DFT results

Formula; System; Method; Remark; Result
Cl-modified Ru(0001) (1.3 Cl nm⁻² added to the bare surface); recoil ejection of Cl from the surface, kick along the outward normal to the Cl atom, which has 3 Cl-Ru bonds to the surface and is outermost, 0.76 nm² cell at 0 K, one trajectory after a recoil of 4.048 eV; r2SCAN molecular dynamics; -; "kinetic energy of the Cl along the normal (at 12.99 fs) 3.26 eV; kinetic energy of the Cl along the normal (at 24.35 fs) 2.38 eV; kinetic energy of the Cl along the normal (at 40.87 fs) 1.49 eV; kinetic energy of the Cl along the normal (at 62 fs) 0.89 eV; kinetic energy of the Cl along the normal (at 83.69 fs) 0.62 eV"
H/Si0.5Ge0.5(100)-(2×1) (1 H per dimer atom) + HCl (0.8 nm⁻²); recoil ejection of Cl from the surface, kick along the outward normal to the Cl atom, which has 1 Cl-Si bond to the surface and is outermost, 1.22 nm² cell at 0 K, one trajectory after a recoil of 4.99 eV; r2SCAN molecular dynamics; -; "kinetic energy of the Cl along the normal (at 10.19 fs) 4.10 eV; kinetic energy of the Cl along the normal (at 22.48 fs) 2.82 eV; kinetic energy of the Cl along the normal (at 35.68 fs) 1.88 eV; kinetic energy of the Cl along the normal (at 53.28 fs) 1.14 eV; kinetic energy of the Cl along the normal (at 77.48 fs) 0.75 eV"
Si(100)-(2×1), with one OH and one H on each dimer, and every OH on the same side of the row, then modified (OH replaced by Cl: 0.8 per nm²); recoil ejection of Cl from the surface, kick along the outward normal to the Cl atom, which has 1 Cl-Si bond to the surface and lies 0.14 Å below the highest atom, 1.18 nm² cell at 0 K, one trajectory after a recoil of 4.953 eV; r2SCAN molecular dynamics; -; "kinetic energy of the Cl along the normal (at 10.3 fs) 4.08 eV; kinetic energy of the Cl along the normal (at 22.3 fs) 2.87 eV; kinetic energy of the Cl along the normal (at 35.8 fs) 1.92 eV; kinetic energy of the Cl along the normal (at 53.8 fs) 1.16 eV; kinetic energy of the Cl along the normal (at 74.8 fs) 0.84 eV"
initially bare TiN(100), then modified (added Cl: 11.2 per nm²); recoil ejection of Cl from the surface, kick along the outward normal to the Cl atom, which has 1 Cl-Ti bond to the surface and is outermost, 0.71 nm² cell at 0 K, one trajectory after a recoil of 3.312 eV; r2SCAN molecular dynamics; the fragment may still share charge with the slab where its flight was stopped; "kinetic energy of the Cl along the normal (at 14.25 fs) 2.43 eV; kinetic energy of the Cl along the normal (at 27.6 fs) 1.57 eV; kinetic energy of the Cl along the normal (at 47.24 fs) 0.94 eV; kinetic energy of the Cl along the normal (at 72.51 fs) 0.67 eV"